Computed values

formula	case	method	remark	onset of the O K-edge absorption (where the cross-section reaches 0.25 Mb) [eV]	centroid of the O K-edge absorption (over 528 to 548 eV) [eV]	peak energy of the O K-edge absorption (1st of 2 peaks) [eV]	peak energy of the O K-edge absorption (2nd of 2 peaks) [eV]
low-density a-InGaZnO4 (ρ = 5.53 g/cm³)	O atom (neighbours Ga at 1.85 Å (which has 4 O), Ga at 1.88 Å (4 O), Ga at 1.93 Å (4 O)), sample 3, generated by quenching, no defect introduced, smeared by 1 eV, energy axis anchored to the peak position measured for ZnO	LAK with a full core hole on r²SCAN geometries	such values missed their lab check; a learned potential made the glass	532.37	538.86	533.9	539.1